First-principles data

With r2SCAN, we obtain for Cs4KCd3F12 (cesium potassium cadmium fluoride) [Im-3m, No. 229] a formation energy from the elements of -2.6 eV atom⁻¹.